{"formula": "a single Au adatom on monolayer 1T-ZrS2", "xc": "HSE06//r²SCAN+rVV10", "remark": "the same calculation in r2SCAN+rVV10 missed its lab check on barriers; the program warned about an electronic state; may depend on the cell and k-mesh", "surface migration energy by the hopping mechanism, easiest direction [eV]": 0.253}